Simulation summary

Calculations on a substitutional Sr impurity at the Hf site paired with a substitutional W impurity at the Hf site in HfZrO4 [Pc] (polar orthorhombic phase, Hf and Zr in alternate (001) planes, charge +1, spin 1/2, about C1 symmetry, nucleus: W with 7 O at 1.77 to 2.30 Å, part of the defect, 3.77 Å from the atom with the most spin) with r²SCAN on HSE06 geometries (remark: transition-metal guests' couplings missed their lab check; this charge is never the stable one; the isotropic part lacks core polarization; in a test radical the isotropic part was over 25% off the all-electron value) yield an anisotropic ¹⁸³W hyperfine coupling constant b (A∥ = a + 2b) of 0.03 MHz.